Computed values

(0001) face of beta-Si$_{3}$N$_{4}$ carrying 6.0 OH and 6.0 NH groups per square nanometer, etch step (*N)2(*NH)SiF + HF(g) → (*N)2SiF2···*NH2 (HF adding across the Si-N back bond (to *NH), with a neighbouring group of the surface as the proton's relay), 1.50 nm² cell by rev-vdW-DF2//r2SCAN+rVV10 (remark: r2SCAN+rVV10 missed its lab check on barriers; the surface is metastable, as it has a lower form) -> activation barrier relative to the adsorbed reactants 1.18 eV, barrier height relative to the separated reactants 0.66 eV, reverse barrier height 0.36 eV
bare TiN(100), reaction [C5H7O2]* + Ru(dmbd)(CO)3 → [C5H7O2]Ru(dmbd)(CO)2* + CO (Ru(dmbd)(CO)3 = tricarbonyl(2,3-dimethylbutadiene)ruthenium) at a full inhibitor layer of acetylacetone (enol) (bound by Hacac → C5H7O2* + ½ H2; 3.4 per nm²), less one molecule per cell,, 1.78 nm² cell by r2SCAN+rVV10 (remark: not checked against measurements; from a constrained structure, not a true saddle; its electronic state is in doubt) -> activation energy from the adsorbed state 2.67 eV
otherwise clean silicon (001)-(2×1) surface, reaction Cl* + H* → HCl(g) (recombinative desorption) at the two atoms of one dimer (Si-Cl and Si-H), 2.36 nm² cell by r2SCAN+rVV10 (remark: this method missed its lab check on barriers; no saddle was found) -> E$_{a}$ 2.92 eV
F-terminated amorphous SiO$_{2}$ (4.1 F nm⁻²), reaction HfCp(NMe2)3 → Hf(C5H5)(NMe2)2* + NMe2* (opening one of the surface's Si-O bonds; HfCp(NMe2)3 = (cyclopentadienyl)tris(dimethylamido)hafnium), 1.45 nm² cell by ωB97M-V//r2SCAN+rVV10 (remark: r2SCAN+rVV10 missed its lab check on barriers; one patch of a glass that a learned potential made; the slab has a lower form) -> activation energy from the adsorbed state -0.01 eV, TS energy relative to separated reactants -1.05 eV
Si(001)-(2×1):H with one Ge atom in the nearest like top-layer position not directly bonded to the reaction site, which is itself not part of the H coverage, reaction Cl* + H* → HCl(g) (recombinative desorption) at neighbouring atoms of two dimers in one row (Si-Cl and Si-H), 2.36 nm² cell by HSE06-D3(BJ)//r2SCAN+rVV10 (remark: r2SCAN+rVV10 missed its lab check on barriers; a lower path may exist; the saddle may be that of another motion) -> E$_{a}$ 3.11 eV, E$_{b}$,rev referenced to the adsorbed products 0.04 eV, overall reaction barrier, maximum energy rise from any state to a subsequent state, including product desorption 3.15 eV
disordered RuO2 layer on Ru(0001), with 3.8 OH per nm² (a model of ruthenium's native oxide), reaction H2 → H* + H*, 1.57 nm² cell by RPBE//r2SCAN+rVV10 (remark: r2SCAN+rVV10 missed its lab check on barriers; its electronic state is in doubt; one patch of a glass that a learned potential made) -> activation energy from the adsorbed state 0.09 eV, TS energy relative to separated reactants 0.28 eV
4H-SiC(0001) surface with one OH group bonded to each topmost Si, reaction O-H* + MoCl5 → O-MoCl4* + HCl, 0.98 nm² cell by optB88-vdW//r2SCAN+rVV10 (remark: r2SCAN+rVV10 missed its lab check on barriers; a higher saddle may lie on the way; on the hexagonally stacked one of this polytype's two terraces) -> activation energy from the adsorbed state 0.76 eV, TS energy relative to separated reactants 0.17 eV
amorphous HfO$_{2}$ film surface with an areal OH density of 6.7/nm², reaction [C5H7O2]* + Hf(NEtMe)4 → NEtMe* + [C5H7O2]Hf(NEtMe)3* (Hf(NEtMe)4 = tetrakis(ethylmethylamido)hafnium) at a full inhibitor layer of acetylacetone (enol) (bound by Hacac + OH* → C5H7O2* + H2O; 3.3 per nm²), 1.19 nm² cell by HSE06-D3(BJ)//r2SCAN+rVV10 (remark: not checked against measurements; a higher saddle may lie on the way; an unconfirmed saddle; crowded by its periodic images; one patch of a glass that a learned potential made) -> activation energy from the adsorbed state 2.66 eV
Cl-covered Ru(0001) (1.0 Cl atoms per nm² on the terrace), etch step *RuO + *Cl → RuOCl(g) (the Ru is an adatom, and takes Cl from the terrace), 1.01 nm² cell by RPBE//r2SCAN+rVV10 (remark: not checked against measurements; a higher saddle may lie on the way) -> E$_{a}$ 0.43 eV, reverse barrier height referenced to the adsorbed products 0.51 eV
amorphous Al$_{2}$O$_{3}$ film surface with an areal OH density of 7.2/nm², reaction EtI → I* + C2H5* (EtI = iodoethane), 1.11 nm² cell by HSE06-D3(BJ)//r2SCAN+rVV10 (remark: r2SCAN+rVV10 missed its lab check on barriers; one patch of a glass that a learned potential made; other bonds change too; the slab has a lower form) -> activation energy from the adsorbed state 1.46 eV, TS energy relative to separated reactants 0.69 eV
methylated silica glass (SiCOH) with three Si atoms for every two methyl groups (simulation cell Si$_{27}$C$_{18}$O$_{45}$H$_{54}$), reaction Si-O + H2S → Si-SH + H-O of one molecule with one Si-O bond, at the bond with the lowest transition state found by r2SCAN+rVV10 (remark: barely checked against measurements; the glass is a bond-switching model; probably about 0.2 eV too low, to judge by coupled cluster on molecules) -> E$_{a}$ (from the molecule's lowest state next to the bond) 1.79 eV
clean Mo(110), reaction HBpin → B(pin)* + H* (HBpin = pinacolborane), 1.12 nm² cell by optB88-vdW//r2SCAN+rVV10 (remark: r2SCAN+rVV10 missed its lab check on barriers) -> activation energy from the adsorbed state 0.09 eV, TS energy relative to separated reactants -1.71 eV